DFT results

Crystal & Space group & Functional & Remark & E_form [eV/atom] & measured \\
\hline
Ac4Se3SBr4 & I-42m, tetragonal & DFT-PBEsol & - & -2.1 & - \\
Cu2ZnIn2Se5 & Cm, monoclinic & optPBE-vdW & - & -0.5 & - \\
Ga7N3As4 & R3, rhombohedral & DFT-HSE06 & - & -0.3 & - \\
Mn3CdN & Pm-3m, cubic & MS2 & not the ground state & -0.2 & - \\
Cu3Sb & I4/mmm & DFT-r2SCAN & - & 0.1 & Cu3Sb (phase not stated): formation enthalpy = -2.5 kcal/mol, or -0.0271 eV/atom (298 K) \\
Y2HfO5 & Cmcm, orthorhombic & DFT-PBEsol & - & -3.6 & - \\
Zn2HgSTe2 & Imm2, orthorhombic & MACE-MPA-0 (machine-learned potential) & - & -0.4 & - \\
Zr5TaC2N4 & P-6m2, hexagonal & DFT-HSE06 & doubtful: it includes the strain energy of another functional's geometry & -1.4 & - \\
CuZnScSe3 & Cm, monoclinic & PET-OMat-S+D3(BJ) (machine-learned potential) & - & -0.8 & - \\
Pb3Se2Te & C2/c, monoclinic & DFT-r2SCAN & - & -0.6 & - \\
Ti5Pt3 & Im-3m, cubic & DFT-HSE06 & doubtful: it includes the strain energy of another functional's geometry & -0.8 & - \\
K2RbTlI4 & P2/m, monoclinic & rSCAN & doubtful: it includes the strain energy of another functional's geometry & -1.6 & - \\
Mg2GeSiN4 & I-4, tetragonal & DFT-r2SCAN & - & -1.0 & - \\
CaLaPd & I4mm, tetragonal & BLYP & - & -0.6 & - \\
B19 VPt & - & r2SCAN+SOC & - & -0.6 & - \\
YScPdCu & Amm2, orthorhombic & DFT-HSE06 & doubtful: it includes the strain energy of another functional's geometry & -0.6 & - \\